beta-gallium sesquioxide, gold replacing gallium (Au(Ga)), Ga site (6 × O, 1.94–2.07 Å), q = +2 by DFT-r2SCAN (remark: such values missed their lab check, which had only other elements) -> initial-state Ga 2p core-level binding-energy shift relative to the perfect crystal, averaged over 2 atoms 3.1 Å from the defect center 0.84 eV, initial-state Ga 2p core-level binding-energy shift relative to the perfect crystal, averaged over 2 atoms 3.2 Å from the defect center 0.88 eV, gallium 2p initial-state chemical shift in binding energy, referenced to the perfect lattice and averaged over the 3 atoms in the lower-valued of 2 distinct sets lying 3.4 Å from the centre of the defect 0.77 eV, initial-state ΔE_B(Ga 2p) w.r.t. perfect crystal (one atom at r = 3.4 Å from defect center, higher-valued of 2 site types at this r) 0.85 eV
hexagonal gallium mononitride, defect pair of interstitial hydrogen and magnesium replacing gallium (H(i)–Mg(Ga)), charge state 0 by DFT-r2SCAN (remark: such values missed their lab check, which had only other elements) -> initial-state Ga 2p core-level binding-energy shift relative to the perfect crystal, averaged over 3 atoms 2.2 Å from the defect center 0.39 eV, initial-state Ga 2p core-level binding-energy shift relative to the perfect crystal, averaged over 3 atoms 4.0 Å from the defect center 0.14 eV, initial-state Ga 2p BE shift vs. pristine bulk (one atom, 4.6 Å from defect center) -0.18 eV
zinc-blende GaAs [F-43m], C on As's site, charge -1 by DFT-r2SCAN (remark: such values missed their lab check, which had only other elements; one k-point can split like atoms by about 0.3 eV) -> initial-state Ga 2p core-level binding-energy shift relative to the perfect crystal, averaged over 4 atoms 2.0 Å from the defect center -0.31 eV
zinc-blende gallium monophosphide [F-43m], oxygen replacing phosphorus (O(P)), charge state -1 by DFT-r2SCAN (remark: such values missed their lab check, which had only other elements) -> initial-state Ga 2p core-level binding-energy shift relative to the perfect crystal, averaged over 2 atoms 1.9 Å from the defect center -0.10 eV, initial-state Ga 2p BE shift vs. pristine bulk (one atom, 2.1 Å from defect center) 0.20 eV, initial-state Ga 2p BE shift vs. pristine bulk (one atom, 2.9 Å from defect center) -0.39 eV, phosphorus 2p initial-state core-level shift (CLS) in binding energy with respect to the pristine crystal, for the one atom with the lower value among 2 inequivalent types 3.3 Å from the center of the defect -0.55 eV, phosphorus 2p initial-state chemical shift in binding energy, referenced to the perfect lattice and averaged over the 2 atoms in the higher-valued of 2 distinct sets lying 3.3 Å from the centre of the defect -0.35 eV, initial-state P 2p core-level binding-energy shift relative to the perfect crystal, averaged over 2 atoms 3.6 Å from the defect center -0.21 eV
InGaZnO4 [P2/m], Mg on Zn's site next to interstitial F, Ga and Zn ordered in rows, charge -1 by DFT-r2SCAN (remark: such values missed their lab check, which had only other elements) -> initial-state Ga 2p BE shift vs. pristine bulk (one atom, 2.5 Å from defect center) -0.52 eV, initial-state Zn 2p BE shift vs. pristine bulk (one atom, 2.5 Å from defect center) -0.64 eV, initial-state In 3d BE shift vs. pristine bulk (one atom, 3.1 Å from defect center) -0.18 eV, initial-state In 3d BE shift vs. pristine bulk (one atom, 3.2 Å from defect center) -0.19 eV, initial-state Ga 2p BE shift vs. pristine bulk (one atom, 3.2 Å from defect center) -0.43 eV, initial-state In 3d BE shift vs. pristine bulk (one atom, 3.9 Å from defect center) -0.17 eV